DFT results

Within transition-state theory on rev-vdW-DF2//r2SCAN+rVV10, the reaction SiMe2(NMe2)2 → SiMe2(NMe2)* + NMe2* (with further changes of bonds; SiMe2(NMe2)2 = bis(dimethylamino)dimethylsilane) on Cu₂O(100) with bridging OH at an areal density of 5.6/nm², standing in for copper's native oxide (1.43 nm² periodic slab, gas held at 10 Pa) (remark: this method missed its lab check on sticking probabilities; the saddle covers only part of the step; with estimated vibrations) is found to have a base-10 logarithm of the unimolecular rate constant from the adsorbed state in s⁻¹ at 250 °C of -3.4.
Within r2SCAN+rVV10//rev-vdW-DF2, the reaction Mo(CH2CHCH2)Cp(CO)* → MoCp(CO)* + CH2CHCH2* on Mo(111) (remark: the same calculation in rev-vdW-DF2 missed its lab check; further bonds break past the saddle) is found to have an intrinsic activation energy of the surface step, from the adsorbed reactant of 0.49 eV.
wurtzite AlN (stress-free) was studied in HSE06 (remark: the same calculation in r2SCAN+rVV10 missed its lab check), where its high-frequency dielectric constant perpendicular to the c axis equals 4.13 and its high-frequency relative permittivity ε_∞ along c equals 4.31.
An O atom (neighbours Zn at 1.89 Å (which has 3 O), In at 2.09 Å (4 O), In at 2.13 Å (6 O); 3.0 Å from the defect) at an O vacancy holding one H (charge -1; as H on metal; the missing O was bonded to 1 In and 3 Zn; nearest metals Zn at 2.0 Å, Zn at 2.1 Å, Zn at 2.4 Å, In at 2.5 Å and Zn at 3.1 Å) in amorphous In-Zn oxide (In:Zn = 1:3) was studied in r²SCAN (remark: not checked against measurements; a learned potential made the glass; it may ionize in a larger cell; metals trap two of the electrons, and in HSE06 such forms are almost never as stable as charge +1; includes a lasting rearrangement of the glass; without the cell's charged background, about 0.2 eV higher per unit of positive charge; with the core hole its sign may differ), where its initial-state chemical shift of the O 1s binding energy from its mean in the defect-free film equals -0.55 eV and its O 1s BE shift (initial state only, same atom, defective minus pristine) equals -0.53 eV.